DFT results

| crystal | space group | system | measured | functional | remark | result |
|---|---|---|---|---|---|---|
| Sn₂Cu₂CaTe₄ (001) | I4̄m2 | - | - | r2SCAN+rVV10 | - | surface formation energy 0.4 J/m² |
| Cu₂SiTe₃ | Cmc2₁ | temperature: 300 | - | Boltzmann equation in PET-MAD, on a structure that the potential relaxed and DFT didn't | - | mean phonon thermal conductivity κ_ph at room temperature from the Peierls-Boltzmann equation with a learned interatomic potential 6.10 W/(m K); κ_ph at room temperature along the most thermally conductive direction, from the BTE using a machine learning potential (MLP) 6.79 W/(m K); min. principal κ_L (300 K, BTE, MLIP) 5.58 W/(m K); ratio of maximum to minimum directional lattice thermal conductivity at room temperature from the Boltzmann transport equation with a machine learning interatomic potential 1.22; average isotopically pure lattice thermal conductivity at room temperature (BTE, machine-learning potential) 6.22 W/(m K); mean frequency-normalised phonon linewidth at room temperature from MLIP-based Boltzmann transport 1.35 % |
| SnGeO₄ | P2₁/c | - | - | r2SCAN meta-GGA | - | ΔE_f -1.8 eV atom⁻¹ |
| PdRhW | Imm2 | - | - | r2SCAN with the coupling to phonons | - | r2SCAN Sommerfeld coefficient 5.93 mJ/(mol K²) |
| Ti₂NiO₅ | Cmcm | - | - | Boltzmann equation in r2SCAN+U | without scattering by spins | ratio of κ_ph along the most conductive direction to that along the least conductive (300 K, Boltzmann equation, r²SCAN+U) 1.09; κ_lat along the lowest-conductivity axis (T = 300 K, BTE, r²SCAN+U) 8.64 W/(m K); r2SCAN+U direction-averaged lattice thermal conductivity κ_L at room temperature 8.91 W/(m K) |
| CaCuPt2O6 | Cmmm | - | - | r2SCAN meta-GGA | - | orientationally averaged coefficient of linear thermal expansion α_L at room temperature from fully quasiharmonic r²SCAN calculations 5.3 ×10⁻⁶ K⁻¹; fraction of the positive contribution to thermal expansion canceled by modes with negative Grüneisen parameters at room temperature (r2SCAN) 0.00 %; phonon thermal conductivity divided by linear expansion coefficient at room temperature from r2SCAN 7.42 MW/m |
| Al₃GaLiP₃Se₂ (010) | Cmc2₁ | - | - | r2SCAN meta-GGA | - | surface formation energy 0.2 J/m² |
| InSnAsSe | P3m1 | - | - | r2SCAN+rVV10 | - | rigidity modulus 15 GPa; Young's modulus 38 GPa |
| BaSrTi2O6 | R3m | - | - | r2SCAN+rVV10 | - | ΔE_f -3.5 eV atom⁻¹ |
| GaLaTeO₆ | P312 | - | - | r2SCAN meta-GGA | - | magnetic moment per atom 0.0 μ_B/atom |
| AlMoO4 | C2/m | - | - | r2SCAN meta-GGA | - | magnetic moment per atom 0.0 μ_B/atom |
| MoCoTeO₆ | P2₁2₁2 | - | - | r2SCAN+U+rVV10 | - | ΔE_f -1.5 eV atom⁻¹ |
| calcium telluride (101̄0) | P6₃/mmc | - | - | r2SCAN meta-GGA | - | surface formation energy 0.5 J/m² |
| TiRa₂O₄ (101̄) | P2₁/c | - | - | r2SCAN meta-GGA | perhaps lowered by a distortion | surface formation energy 0.6 J/m² |
| Cu₄AgYO₈ | I4̄ | temperature: 900, bands: hse06, carriers: electrons, doping: 19 | - | AMSET without the carriers' screening of phonons (r2SCAN's bands fitted to HSE06's, with spin-orbit coupling) | - | S (AMSET, n_e = 10¹⁹ cm⁻³, T = 900 K) -534 μV/K; peak n-type thermoelectric power factor S²σ at 900 K from AMSET 12.6 μW/(cm K²); (S²σ)_max along the best-performing axis (n-type, T = 900 K, AMSET) 13.8 μW/(cm K²); best-to-worst-axis S²σ ratio at 900 K from AMSET, at the electron concentration that maximizes the best-axis S²σ 1.4; maximum n-type thermoelectric figure of merit at 900 K for an assumed κ_L 0.88 |
| Li4Cu2O | P4/nmm | - | - | r2SCAN meta-GGA | - | density 3.78 g/cc; energy relative to competing phases 118 meV/atom; atomisation energy per atom 3.17 eV atom⁻¹; electronic DOS g(E_F) 0.22 per eV per atom |
| Sn₃InAs | P4̄2m | - | - | r2SCAN+rVV10 | - | ΔE_f -0.1 eV atom⁻¹ |
| HgS2 | C2/c | (110) surface | - | r2SCAN meta-GGA | - | surface formation energy 0.1 J/m² |
| Na₇C₈S₃ | Pmm2 | - | - | r2SCAN meta-GGA | - | volume per atom 17 Å³ per atom |
| LaNiO2 | P4/mmm | - | - | r2SCAN+U | - | ΔE_f -2.4 eV atom⁻¹ |
| Rb₄Cs₁₄O₇ | P3̄ | - | - | r2SCAN meta-GGA | - | ΔE_f -0.9 eV atom⁻¹ |
| CuSrBS₄ | I4/mcm | - | - | r2SCAN meta-GGA | - | rigidity modulus 17 GPa; Young's modulus 46 GPa |
| Ti₈O₁₃ | R3̄ | - | - | r2SCAN+U | - | density 3.88 g/cc; energy relative to competing phases 36 meV/atom |
| MnGa4As4Se | R3m | - | - | HSE06 hybrid DFT | - | calculated min. direct gap 1.15 eV; density 5.04 g/cc; energy relative to competing phases 33 meV/atom |
| TlSbO₂ | I4̄ | - | - | Meep, on r2SCAN with the gap of HSE06 | - | 248 nm extinction ratio as a wire-grid polarizer 40.8 dB; WGP transmittance at 248 nm 43 % |
| Zr5Si4 | P41212 | - | density 5.682 g/cm³ (X-ray) | r2SCAN meta-GGA | - | density 5.67 g/cc; energy relative to competing phases 0 meV/atom; atomisation energy per atom 6.19 eV atom⁻¹; electronic DOS g(E_F) 0.52 per eV per atom |
| AlGaGeSiAs₂ | P6₃mc | - | - | r2SCAN+rVV10 | - | density 4.34 g/cc; energy relative to competing phases 36 meV/atom; atomisation energy per atom 3.94 eV atom⁻¹ |
| Gd4Ga2O9 | P21/c | - | - | Boltzmann equation in r2SCAN | - | relative coherence contribution to the lattice thermal conductivity at room temperature (BTE, r2SCAN) 20.24 %; r2SCAN BTE mode-averaged phonon linewidth normalized by frequency at room temperature 3.32 % |
| NiCs₃O₃ | Pbca | - | - | r2SCAN+U | - | ΔE_f -1.2 eV atom⁻¹ |
| Ga₂Cu | Fm3̄m | spin-orbit: if heavy | - | phonons alone in r2SCAN, at 300 K | - | resistivity due to electron-phonon scattering at room temperature 6.17 micro-ohm cm; electron λ_mfp (300 K, r2SCAN, any SOC correction applied) 13.4 nm |
| Bi₂Ag₄O₅ | Pnna | - | - | r2SCAN+rVV10 | - | density 8.54 g/cc; energy relative to competing phases 258 meV/atom; atomisation energy per atom 3.36 eV atom⁻¹ |
| CdSnP8 | P-1 | - | - | a search for other structures (r2SCANh, from learned potentials' guesses) | - | relative energy of the lowest competing CSP structure (this crystal = 0) -43 meV/atom |